Relaxed structures from a DFT study of Ti on C's site at the 30° Shockley partial in C (Fd-3m)

They can include metastable forms and reference structures, such as a clean host or a free molecule. Learned potentials proposed many of the starting structures, and made any amorphous part.

The defect in the dipole's cell (C575Ti, charge +2), relaxed in r2SCAN:
576
Lattice="13.4648 -12.3769 0.6472 12.7765 12.3769 -0.4994 0 0 10.0687" pbc="T T T"
C 7.86 4.342 -0.153
C 7.864 5.898 -0.162
C 10.813 3.85 -0.055
C 16.619 4.385 -0.083
C 12.257 5.909 -0.05
C 16.609 5.916 -0.089
C 9.333 6.421 -0.098
C 18.055 6.433 -0.131
C 9.355 7.977 -0.067
C 9.401 1.78 -0.023
C 13.772 1.802 0.005
C 10.847 2.308 -0.018
C 15.208 2.323 -0.021
C 15.179 3.863 -0.05
C 12.266 4.367 -0.044
C 13.711 6.421 -0.048
C 13.722 7.962 -0.03
C 10.83 8.487 -0.027
C 15.171 8.471 -0.042
C 10.887 10.034 0.033
C 15.197 10.011 -0.003
C 12.347 10.547 0.043
C 8.114 -0.293 0.134
C 9.507 0.236 0.076
C 8.14 -1.854 0.206
C 18.354 -4.428 0.323
C 6.735 -3.941 0.311
C 6.733 -2.455 0.303
C 5.279 -4.428 0.373
C 19.821 -4.113 0.46
C 3.853 -1.86 0.469
C 3.887 -0.283 0.562
C 2.506 0.249 0.628
C 2.629 1.813 0.748
C 21.659 -1.65 0.752
C 25.889 -0.26 0.772
C 24.473 0.273 0.813
C 4.127 2.311 0.808
C 21.592 -0.172 0.91
C 4.157 3.854 0.869
C 21.675 2.396 0.996
C 21.684 3.917 1.009
C 5.641 4.344 0.986
C 20.237 1.904 1.11
C 8.609 3.834 1.146
C 18.789 4.413 1.105
C 18.782 5.933 1.103
C 7.137 6.399 1.081
C 6.026 -0.438 1.202
C 7.182 1.741 1.158
C 15.947 1.813 1.237
C 8.638 2.289 1.19
C 17.376 2.344 1.189
C 13.001 3.855 1.222
C 17.35 3.881 1.162
C 10.071 4.36 1.184
C 14.448 4.371 1.211
C 10.066 5.908 1.178
C 14.437 5.91 1.204
C 11.529 6.422 1.206
C 15.885 6.423 1.183
C 11.547 7.968 1.23
C 15.889 7.956 1.196
C 13.007 8.479 1.242
C 14.575 -0.255 1.323
C 18.911 -0.22 1.28
C 11.655 0.251 1.33
C 16.006 0.269 1.291
C 11.591 1.795 1.264
C 13.034 2.313 1.254
C 13.048 10.024 1.29
C 14.499 10.537 1.284
C 11.755 -10.535 1.393
C 13.209 -10.026 1.391
C 13.24 -8.483 1.434
C 14.7 -7.978 1.45
C 13.232 -3.859 1.439
C 13.195 -2.317 1.403
C 10.285 -1.816 1.416
C 14.636 -1.8 1.391
C 10.225 -0.272 1.359
C 7.346 0.201 1.353
C 10.353 -7.956 1.472
C 10.354 -6.424 1.481
C 14.71 -6.432 1.467
C 11.801 -5.912 1.461
C 16.17 -5.928 1.498
C 11.787 -4.374 1.45
C 16.162 -4.376 1.485
C 8.885 -3.882 1.496
C 17.623 -3.864 1.526
C 8.858 -2.344 1.464
C 17.605 -2.307 1.457
C 19.037 -1.751 1.514
C 20.233 0.431 1.465
C 19.114 -6.477 1.631
C 7.456 -5.935 1.558
C 7.449 -4.415 1.555
C 6.008 -1.909 1.551
C 20.605 -4.43 1.725
C 4.557 -3.916 1.657
C 4.573 -2.393 1.673
C 22.099 -3.877 1.823
C 4.738 0.211 1.797
C 22.208 -2.312 1.927
C 1.789 -0.271 1.87
C 0.371 0.26 1.91
C 23.676 -1.82 1.975
C 23.765 -0.245 2.065
C 22.39 0.316 2.134
C 4.864 1.762 2.064
C 22.403 1.873 2.21
C 6.384 2.241 2.309
C 6.385 3.813 2.294
C 19.504 3.938 2.349
C 20.961 4.427 2.291
C 18.097 1.851 2.444
C 19.508 2.451 2.355
C 7.862 4.338 2.371
C 16.623 4.383 2.434
C 7.865 5.892 2.361
C 16.611 5.916 2.427
C 9.333 6.422 2.422
C 18.057 6.432 2.386
C 9.35 7.978 2.445
C 18.127 0.289 2.507
C 9.392 1.779 2.498
C 13.776 1.802 2.521
C 10.844 2.306 2.501
C 15.213 2.321 2.495
C 10.811 3.85 2.463
C 15.181 3.862 2.466
C 12.266 4.366 2.473
C 12.257 5.909 2.468
C 13.712 6.422 2.469
C 13.724 7.964 2.488
C 10.828 8.485 2.494
C 15.177 8.474 2.475
C 15.21 10.016 2.513
C 13.916 -10.549 2.639
C 12.457 -1.805 2.65
C 12.402 -0.26 2.596
C 16.732 -0.244 2.568
C 9.467 0.238 2.607
C 13.835 0.258 2.572
C 10.892 10.033 2.561
C 12.347 10.546 2.573
C 11.058 -10.003 2.679
C 15.386 -10.038 2.66
C 11.075 -8.469 2.713
C 15.423 -8.494 2.71
C 12.524 -7.963 2.702
C 12.528 -6.424 2.716
C 13.981 -5.915 2.719
C 9.616 -4.385 2.742
C 13.968 -4.373 2.708
C 11.055 -3.865 2.709
C 15.42 -3.86 2.718
C 11.022 -2.324 2.675
C 15.383 -2.316 2.672
C 8.117 -1.836 2.728
C 16.827 -1.794 2.67
C 8.023 -0.302 2.662
C 16.897 -7.994 2.759
C 8.183 -6.434 2.794
C 16.908 -6.442 2.776
C 9.628 -5.917 2.752
C 18.381 -5.935 2.846
C 18.38 -4.369 2.825
C 6.716 -3.899 2.832
C 6.7 -2.354 2.824
C 19.873 -2.271 2.847
C 5.277 -4.419 2.891
C 19.862 -3.847 2.903
C 3.888 -1.859 2.984
C 21.427 -1.773 3.131
C 3.992 -0.302 3.067
C 2.553 0.245 3.129
C 20.278 0.43 3.165
C 25.881 -0.26 3.305
C 21.597 -0.213 3.332
C 24.463 0.274 3.344
C 2.642 1.81 3.26
C 4.134 2.306 3.321
C 4.163 3.858 3.382
C 20.259 1.904 3.533
C 21.682 2.404 3.494
C 21.687 3.921 3.522
C 5.644 4.351 3.499
C 18.788 4.414 3.631
C 18.781 5.933 3.627
C 7.123 6.437 3.573
C 18.971 -0.206 3.737
C 7.16 1.734 3.685
C 8.631 2.283 3.711
C 17.375 2.343 3.709
C 8.604 3.832 3.664
C 13.001 3.855 3.738
C 17.35 3.882 3.683
C 10.069 4.359 3.702
C 14.448 4.371 3.726
C 10.064 5.909 3.695
C 14.437 5.909 3.721
C 11.528 6.421 3.724
C 15.883 6.423 3.7
C 11.544 7.967 3.747
C 15.888 7.954 3.714
C 14.571 -0.255 3.845
C 11.658 0.252 3.838
C 16.001 0.266 3.814
C 11.592 1.796 3.779
C 15.946 1.813 3.757
C 13.034 2.314 3.769
C 13.007 8.478 3.759
C 13.051 10.023 3.806
C 14.503 10.537 3.8
C 11.754 -10.535 3.916
C 13.209 -10.025 3.913
C 13.194 -2.317 3.919
C 10.286 -1.816 3.927
C 14.635 -1.8 3.907
C 10.231 -0.271 3.866
C 7.269 0.199 3.938
C 13.241 -8.482 3.953
C 10.354 -7.953 3.989
C 14.702 -7.974 3.968
C 10.354 -6.423 3.999
C 14.712 -6.429 3.984
C 11.801 -5.912 3.979
C 16.175 -5.921 4.014
C 11.786 -4.374 3.968
C 16.166 -4.37 3.999
C 8.886 -3.882 4.006
C 13.231 -3.86 3.956
C 17.633 -3.849 4.036
C 8.86 -2.345 3.975
C 17.605 -2.297 3.971
C 19.083 -1.745 3.989
C 19.118 -6.458 4.141
C 7.456 -5.935 4.068
C 7.449 -4.416 4.062
C 20.596 -4.368 4.214
C 4.553 -3.919 4.179
C 4.563 -2.399 4.21
C 5.983 -1.906 4.161
C 22.079 -3.867 4.335
C 22.117 -2.312 4.401
C 1.801 -0.271 4.377
C 4.659 0.218 4.38
C 0.381 0.26 4.416
C 23.616 -1.813 4.464
C 5.97 -0.434 4.526
C 23.7 -0.246 4.587
C 22.257 0.302 4.644
C 4.843 1.773 4.593
C 22.358 1.86 4.722
C 6.377 2.255 4.828
C 6.381 3.823 4.809
C 20.962 4.42 4.806
C 19.539 2.353 4.866
C 19.522 3.898 4.861
C 7.857 4.35 4.881
C 16.618 4.388 4.948
C 7.855 5.916 4.867
C 16.609 5.917 4.943
C 9.327 6.43 4.936
C 18.055 6.434 4.902
C 18.21 0.303 5.01
C 9.401 1.779 5.011
C 13.771 1.803 5.037
C 18.117 1.838 4.953
C 10.846 2.308 5.017
C 15.207 2.324 5.01
C 10.812 3.851 4.98
C 15.178 3.864 4.982
C 12.266 4.367 4.99
C 12.257 5.909 4.985
C 13.711 6.421 4.987
C 9.34 7.985 4.958
C 13.722 7.962 5.005
C 10.817 8.488 5.005
C 15.171 8.471 4.993
C 15.199 10.011 5.032
C 12.393 -0.26 5.112
C 16.763 -0.241 5.071
C 9.506 0.235 5.11
C 13.824 0.258 5.088
C 10.861 10.033 5.06
C 12.336 10.547 5.078
C 13.921 -10.548 5.153
C 11.039 -10.016 5.197
C 15.39 -10.038 5.175
C 11.067 -8.474 5.23
C 15.426 -8.493 5.225
C 12.52 -7.967 5.22
C 12.527 -6.426 5.233
C 13.981 -5.916 5.236
C 13.967 -4.372 5.223
C 11.053 -3.864 5.226
C 15.421 -3.858 5.232
C 11.017 -2.324 5.192
C 15.382 -2.312 5.183
C 8.14 -1.854 5.24
C 12.45 -1.805 5.165
C 16.834 -1.786 5.178
C 8.115 -0.293 5.168
C 16.899 -7.993 5.274
C 8.18 -6.433 5.311
C 16.91 -6.439 5.291
C 9.626 -5.917 5.269
C 9.613 -4.384 5.259
C 18.376 -4.363 5.338
C 6.735 -3.941 5.345
C 6.734 -2.454 5.337
C 18.38 -5.929 5.36
C 5.279 -4.427 5.407
C 19.85 -3.829 5.414
C 19.851 -2.25 5.37
C 3.854 -1.86 5.504
C 3.888 -0.282 5.597
C 21.377 -1.766 5.651
C 2.507 0.251 5.663
C 25.883 -0.261 5.807
C 24.462 0.27 5.845
C 2.63 1.815 5.782
C 4.129 2.314 5.842
C 21.506 -0.213 5.911
C 4.16 3.861 5.902
C 21.669 2.394 6.027
C 21.682 3.916 6.042
C 5.642 4.354 6.016
C 20.23 1.912 6.141
C 18.787 4.417 6.137
C 18.781 5.934 6.137
C 7.117 6.441 6.088
C 6.026 -0.438 6.237
C 7.182 1.742 6.191
C 8.638 2.29 6.223
C 17.368 2.358 6.213
C 8.607 3.837 6.176
C 17.347 3.887 6.19
C 10.069 4.363 6.217
C 14.447 4.371 6.244
C 10.062 5.913 6.21
C 14.437 5.91 6.238
C 11.526 6.424 6.239
C 15.884 6.423 6.217
C 15.89 7.956 6.23
C 18.88 -0.187 6.314
C 15.994 0.275 6.316
C 11.59 1.795 6.298
C 15.941 1.819 6.265
C 13.033 2.314 6.287
C 13.001 3.855 6.256
C 11.539 7.97 6.261
C 13.003 8.48 6.275
C 13.044 10.025 6.319
C 14.498 10.537 6.317
C 11.752 -10.538 6.426
C 13.208 -10.027 6.426
C 13.188 -2.317 6.431
C 14.624 -1.799 6.415
C 10.224 -0.272 6.393
C 14.566 -0.252 6.35
C 7.346 0.201 6.387
C 11.654 0.251 6.364
C 13.24 -8.483 6.468
C 10.351 -7.957 6.506
C 14.701 -7.976 6.483
C 10.353 -6.424 6.515
C 14.71 -6.431 6.5
C 11.8 -5.913 6.495
C 16.173 -5.922 6.53
C 11.785 -4.374 6.484
C 16.159 -4.372 6.514
C 8.885 -3.881 6.53
C 13.23 -3.86 6.471
C 17.618 -3.85 6.549
C 8.858 -2.344 6.498
C 17.573 -2.298 6.482
C 10.285 -1.816 6.45
C 19.031 -1.736 6.486
C 20.212 0.439 6.488
C 7.456 -5.933 6.592
C 7.449 -4.415 6.59
C 6.009 -1.909 6.585
C 19.114 -6.456 6.657
C 20.589 -4.361 6.732
C 4.558 -3.916 6.691
C 4.574 -2.393 6.708
C 4.738 0.212 6.831
C 22.072 -3.865 6.855
C 22.108 -2.318 6.914
C 1.788 -0.27 6.902
C 0.369 0.26 6.941
C 23.618 -1.816 6.972
C 23.741 -0.25 7.086
C 22.356 0.286 7.146
C 4.864 1.762 7.097
C 22.39 1.861 7.233
C 6.384 2.242 7.34
C 6.383 3.816 7.323
C 20.959 4.429 7.324
C 19.5 2.459 7.384
C 19.501 3.943 7.382
C 7.859 4.342 7.393
C 7.858 5.901 7.377
C 18.057 6.433 7.42
C 18.087 0.345 7.509
C 9.392 1.779 7.531
C 18.079 1.876 7.462
C 10.843 2.306 7.535
C 15.209 2.324 7.528
C 10.81 3.85 7.496
C 15.18 3.863 7.5
C 12.265 4.366 7.507
C 16.621 4.386 7.467
C 12.256 5.91 7.501
C 16.61 5.917 7.461
C 9.327 6.427 7.453
C 13.711 6.422 7.503
C 9.339 7.985 7.477
C 13.723 7.964 7.52
C 10.82 8.489 7.523
C 15.176 8.473 7.508
C 15.21 10.016 7.545
C 12.4 -0.26 7.629
C 16.705 -0.227 7.592
C 9.467 0.238 7.641
C 13.831 0.259 7.605
C 13.774 1.803 7.554
C 10.873 10.035 7.571
C 12.338 10.547 7.592
C 13.915 -10.549 7.671
C 11.05 -10.011 7.709
C 15.386 -10.038 7.693
C 11.071 -8.472 7.745
C 15.422 -8.494 7.744
C 12.521 -7.966 7.736
C 12.526 -6.426 7.749
C 13.964 -4.374 7.74
C 11.055 -3.865 7.743
C 15.413 -3.859 7.747
C 11.021 -2.324 7.709
C 15.355 -2.312 7.69
C 12.455 -1.805 7.683
C 16.776 -1.784 7.678
C 8.023 -0.302 7.696
C 16.896 -7.994 7.792
C 8.183 -6.433 7.828
C 16.905 -6.442 7.809
C 9.628 -5.916 7.786
C 13.979 -5.917 7.752
C 9.615 -4.385 7.776
C 19.77 -2.239 7.835
C 8.118 -1.835 7.762
C 18.374 -5.934 7.876
C 5.277 -4.419 7.926
C 18.361 -4.369 7.854
C 6.716 -3.898 7.867
C 19.817 -3.833 7.926
C 6.7 -2.354 7.859
C 3.887 -1.859 8.018
C 3.992 -0.302 8.101
C 21.418 -1.744 8.172
C 2.552 0.245 8.161
C 20.254 0.438 8.186
C 25.877 -0.26 8.331
C 2.64 1.808 8.293
C 21.579 -0.206 8.369
C 24.457 0.274 8.369
C 4.132 2.304 8.354
C 4.159 3.852 8.415
C 21.677 2.401 8.523
C 5.641 4.344 8.53
C 20.25 1.906 8.564
C 21.685 3.919 8.554
C 7.125 6.405 8.594
C 18.892 -0.144 8.709
C 7.159 1.734 8.718
C 8.631 2.284 8.743
C 17.369 2.351 8.743
C 8.604 3.833 8.694
C 17.348 3.884 8.719
C 10.069 4.359 8.734
C 18.787 4.415 8.666
C 10.063 5.909 8.727
C 18.781 5.934 8.662
C 15.883 6.422 8.735
C 15.888 7.954 8.748
C 18.842 -1.606 8.805
C 15.992 0.273 8.849
C 11.592 1.796 8.813
C 15.942 1.817 8.793
C 13.034 2.314 8.804
C 13.001 3.855 8.773
C 14.448 4.371 8.761
C 14.437 5.909 8.755
C 11.528 6.422 8.756
C 11.544 7.968 8.778
C 13.006 8.479 8.79
C 13.047 10.024 8.833
C 14.501 10.537 8.83
C 11.75 -10.536 8.945
C 13.206 -10.026 8.945
C 14.628 -1.798 8.94
C 10.232 -0.271 8.9
C 14.566 -0.253 8.88
C 11.659 0.251 8.873
C 13.239 -8.483 8.986
C 10.353 -7.955 9.022
C 14.699 -7.977 9.001
C 10.354 -6.424 9.032
C 14.709 -6.431 9.017
C 11.801 -5.912 9.013
C 16.17 -5.926 9.048
C 11.786 -4.374 9.002
C 16.16 -4.372 9.034
C 8.886 -3.882 9.041
C 13.231 -3.86 8.991
C 8.86 -2.345 9.01
C 13.191 -2.317 8.954
C 17.526 -2.278 8.967
C 10.287 -1.816 8.962
C 7.269 0.199 8.972
C 7.456 -5.935 9.102
C 7.449 -4.416 9.097
C 17.62 -3.85 9.065
C 19.108 -6.472 9.172
C 4.553 -3.919 9.213
C 4.563 -2.4 9.244
C 5.983 -1.906 9.195
C 20.588 -4.429 9.268
C 22.093 -3.872 9.39
C 1.799 -0.272 9.408
C 4.658 0.218 9.414
C 0.379 0.259 9.447
C 22.19 -2.293 9.455
C 23.65 -1.804 9.49
C 5.97 -0.434 9.56
C 23.713 -0.236 9.615
C 4.842 1.771 9.626
C 22.275 0.323 9.679
C 22.362 1.869 9.751
C 6.38 3.818 9.844
C 20.963 4.418 9.841
C 6.377 2.253 9.862
C 19.538 2.349 9.903
C 19.522 3.896 9.897
Ti 20.112 -2.355 10.001
C 18.201 0.309 10.044
C 18.114 1.838 9.993
C 12.394 -0.261 10.149
C 16.76 -0.239 10.111
C 13.827 0.258 10.126
C 13.918 -10.551 10.185
C 11.041 -10.012 10.229
C 15.387 -10.042 10.208
C 11.019 -2.324 10.228
C 15.38 -2.31 10.223
C 12.454 -1.805 10.202
C 16.822 -1.782 10.216
C 11.068 -8.473 10.263
C 15.421 -8.501 10.259
C 12.521 -7.966 10.254
C 16.889 -8.006 10.308
C 16.895 -6.463 10.326
C 8.181 -6.434 10.345
C 12.527 -6.425 10.267
C 9.627 -5.917 10.304
C 13.981 -5.916 10.271
C 9.613 -4.385 10.294
C 13.968 -4.372 10.259
C 11.053 -3.864 10.261
C 15.421 -3.858 10.27
C 18.349 -5.972 10.394
